Computed values

## overall reaction 4 IrCl(CO)3(g) + 14 SiH3Cl(g) → Ir4Si5(s) + 9 SiCl2(g) + 12 CO(g) + 21 H2(g)
CCSD(T) with measured sublimation enthalpies and rev-vdW-DF2's formation energy of the solid results
enthalpy of reaction at 298 K: 8.15 eV